Computed values

GaAuAgBO4 (No. 82) | vdW-DF-cx | mean density of states in a window of roughly ±0.2 eV centred on EF 0.367 states/eV per atom
LiPdV2 (No. 123) | r²SCAN+SOC | calculated band gap 0.00 eV
Mg2SeS (No. 26) | HSE06 | calculated band gap 4.03 eV
AgBiOSe (P4/nmm) | HSE06 | lattice constant a 3.995 Å | c lattice constant 9.499 Å | crystallographic density Dx 9.021 g/cm3 | mean nearest-neighbour distance 2.554 Å
Ca3SeO6 (No. 148) | PBEsol (remark: without LO-TO splitting) | highest Γ-point phonon frequency 719 1/cm
SnNbHfS6 (No. 8) | rev-vdW-DF2 | crystallographic density Dx 4.980 g/cm3 | mean nearest-neighbour distance 2.506 Å | lattice constant a 13.18 Å | b 3.542 Å | c lattice constant 8.566 Å | lattice parameter β (conventional cell) 103.7 deg
Zn7S3Se4 (No. 44) | r2SCAN | mean atomic volume 21.3 A^3/atom
LiNO3 (No. 167), +1% uniaxial strain along [1-100] | PBEsol | mean ε_trans -0.217 %